First-principles data

crystal & space group & system & theory & remark & result \\
\hline
AgCsS & P6$_{3}$/mmc, hexagonal & keeping the RbAgS lattice & vdW-DF3-opt2 & - & calculated E$_{gap}$ 0.76 eV \\
B2NAs & P-4m2 & at 7.5 GPa & DFT-r2SCAN & - & frequency of the lowest Γ-point optical mode (negative values denote imaginary frequencies) 329.3 cm-1 \\
AlGaCu$_{2}$S$_{4}$ & I$\bar{4}$2m, tetragonal & - & PET-OMAD-S (machine-learned potential) & - & atomic volume 18.1 Å³ per atom \\
Rb2NaScCl6 & Fm-3m & on the lattice of Rb2NaAlCl6 & DFT-PBEsol & doubtful: two programs disagree under PBEsol & median optical transition energy 9.303 eV \\
Ge6SSe4Te & P3m1 & - & DFT (LDA) & - & atomic volume 21.8 Å³ per atom \\
Sr2CuO2F2 & I4/mmm & - & WC & - & heat of formation -2.92 eV atom⁻¹ \\
Li$_{2}$H$_{4}$O$_{2}$BrI & Pmm2, orthorhombic & - & DFT (LDA) & - & atomic volume 12.8 Å³ per atom \\
AgCu5 & R32 & on the lattice of RhCu5 & DFT-r2SCAN & - & electrical resistivity at 300 K 2.6 μΩ-cm \\
AlMnCr & I4mm, tetragonal & - & MACE-MPA-0 (machine-learned potential) & - & heat of formation -0.24 eV atom⁻¹ \\
InGaY2N4 & R3m & +1.2% uniaxial strain along [11-20] & DFT-r2SCAN & without LO-TO splitting & highest-frequency Γ mode without LO–TO splitting 660 cm-1 \\
BiLa$_{2}$Sb$_{2}$ & Immm, orthorhombic & - & DFT-PBEsol & without LO-TO splitting & highest-frequency Γ mode without LO–TO splitting 147 cm-1 \\
Re$_{3}$N & P$\bar{6}$m2, hexagonal & - & DFT-PBEsol & - & frequency of the lowest Γ-point optical mode (negative values denote imaginary frequencies) 125.7 cm-1 \\
Hf2IrCu & Fm-3m & on the lattice of Hf2FeCu & sX-LDA & - & density of states within about 0.2 eV of the Fermi energy 0.579 states/eV per atom; mean Fermi speed 4.439 10⁵ m/s \\
TaNbW2 & Fm-3m & - & optB88-vdW & - & bulk modulus B$_{0}$ 245 GPa \\
PtTa & Cmcm, orthorhombic & (010) plane strained biaxially by -1.5% & optB86b-vdW & - & density of states within about 0.2 eV of the Fermi energy 0.877 states/eV per atom; mean Fermi speed 3.670 10⁵ m/s \\
Li2BaSrAs2 & P-3m1 & - & DFT-r2SCAN & - & harmonic average of the effective mass of holes over crystal directions 0.293 mₑ \\